Simulation summary

* D03 AlFe$_{3}$: optB86b-vdW density of states within about 0.4 eV of the Fermi energy 1.048 states/eV per atom, spin polarization P close to the Fermi level -33.34 %, largest atomic spin magnetic moment 2.376 Bohr magnetons [experimental value: ordered moment = 2.16 μB (DO3, for Fe, 298 K, Fe_II site (8 Fe neighbours), spin moment, neutron diffraction)]
* AlN$_{3}$Ti$_{2}$V$_{2}$ [P6$_{3}$/mmc, #194], O$_{\mathrm{N}}$ (next to 6 Ti), 16.7% O doping: DFT (LDA) density of states within about 0.4 eV of the Fermi energy 0.543 states/eV per atom
* NbCo6Al5 [Cmmm]: SOGGA density of states within about 0.4 eV of the Fermi energy 0.580 states/eV per atom, spin polarization P close to the Fermi level 21.82 %, largest atomic spin magnetic moment 0.392 Bohr magnetons
* Hf$_{2}$MoPt [Fm$\bar{3}$m, #225]: SOGGA density of states within about 0.4 eV of the Fermi energy 0.420 states/eV per atom
* Ge9C [Cm], neutral H interstitial, 30-atom cell: hybrid DFT (HSE06) density of states within about 0.4 eV of the Fermi energy 0.098 states/eV per atom
* Ca$_{2}$PdZn$_{7}$ [P$\bar{4}$m2, #115], V$_{\mathrm{Zn}}^{0}$ (site 5 of 5), 30 atoms per supercell: r2SCAN+SOC density of states within about 0.4 eV of the Fermi energy 0.381 states/eV per atom
* CrRu$_{2}$Zn [P4/mmm, #123]: DFT (r2SCAN) density of states within about 0.4 eV of the Fermi energy 0.784 states/eV per atom, modulus of rigidity (Hill average) 82.28 GPa, E$_{Hill}$ 221.7 GPa, C11 301.2 GPa, C12 230.8 GPa, C13 205.6 GPa
* Au$_{7}$Sb$_{3}$ [C2/m, #12]: r2SCAN-L density of states within about 0.4 eV of the Fermi energy 0.367 states/eV per atom
* NbRu2Al [Fm-3m], Bi substituting for Nb, 12.5% Bi: SG4 density of states within about 0.4 eV of the Fermi energy 0.108 states/eV per atom
* Fe$_{2}$PdPt [P2/m, #10], Ni$_{\mathrm{Pt}}$, 1 out of 8: DFT (PBEsol) density of states within about 0.4 eV of the Fermi energy 0.754 states/eV per atom, spin polarization P close to the Fermi level -42.06 %, net μ$_{spin}$ per cell 51.88 Bohr magnetons, largest atomic spin magnetic moment 2.914 Bohr magnetons
* Co$_{2}$Hf$_{3}$Nb [P4/mmm, #123]: hybrid DFT (HSE06) density of states within about 0.4 eV of the Fermi energy 0.661 states/eV per atom
* Heusler Co$_{2}$GaMn, Re$_{\mathrm{Ga}}$, 25% Re doping: DFT (LDA) density of states within about 0.4 eV of the Fermi energy 0.708 states/eV per atom, spin polarization P close to the Fermi level 20.06 %, net μ$_{spin}$ per cell 19.71 Bohr magnetons, largest atomic spin magnetic moment 3.102 Bohr magnetons